formula  space group  theory  remark  formation enthalpy [eV atom⁻¹]
IrCoSi₄  R3̄m  rSCAN  doubtful: it includes the strain energy of another functional's geometry  -0.4